Simulation summary

Crystal & Symmetry & Functional & Result \\
\hline
tetragonal In$_3$Ga$_2$ & I4/mmm & PET-OMat-S (machine-learned potential) & G$_{Hill}$ 6.98 GPa; modulus of elasticity (Hill average) 19.68 GPa; second-order elastic constant C$_{11}$ 47.23 GPa; second-order elastic constant C$_{12}$ 28.55 GPa; second-order elastic constant C$_{13}$ 33.52 GPa; second-order elastic constant C$_{33}$ 45.99 GPa \\
RuLaSr$_{2}$O$_{6}$ & #148 & MACE-MPA-0 (machine-learned potential) & G$_{Hill}$ 35.24 GPa; modulus of elasticity (Hill average) 95.92 GPa; second-order elastic constant C$_{11}$ 197.9 GPa; second-order elastic constant C$_{12}$ 97.97 GPa; second-order elastic constant C$_{13}$ 73.99 GPa; second-order elastic constant C$_{33}$ 160.0 GPa \\
Pt2GeSi & P21/m & PET-OMAD-S (machine-learned potential) & G$_{Hill}$ 56.91 GPa; modulus of elasticity (Hill average) 153.7 GPa \\
trigonal CoPtNi & P3m1 & EAM (force field) & G$_{Hill}$ 57.78 GPa; modulus of elasticity (Hill average) 157.2 GPa; second-order elastic constant C$_{11}$ 288.2 GPa; second-order elastic constant C$_{12}$ 155.9 GPa; second-order elastic constant C$_{13}$ 129.4 GPa; second-order elastic constant C$_{33}$ 280.6 GPa \\